Computed values

| Crystal | Case | Method | Remark | Zero-point energy [eV] | Lowest harmonic vibrational frequency [cm⁻¹] | Highest harmonic frequency [cm⁻¹] |
|---|---|---|---|---|---|---|
| gaseous NbO(NH2)⁻ | quartet, anion of: amidooxoniobium | ωB97X-D3(BJ) | a ground state's spin is unsure | 0.705 | 166 | 3637 |